Calculated properties

## Ir diffusion in bulk hcp Ru
RPBE results
remark: the same calculation in r2SCAN missed its lab check
overall diffusion activation energy (migration plus any defect formation): 5.02 eV